Computed values

crystal & theory & remark & minimum adatom–Mn distance in the ground-state adsorption geometry [Å] & adsorption height at the most stable site, measured from the clean surface's topmost atom [Å] & Bader charge q in the most favorable site [e] & magnitude of the adatom's Hirshfeld magnetic moment (spin only) at the lowest-energy site [μ_B] \\
\hline
single copper adatom on Ta(110) whose surface layer is a quarter Mn & PBEsol & the clean slab's structure differs between functionals; the added element's arrangement is assumed & 2.36 & 1.66 & -0.38 & 0.00 \\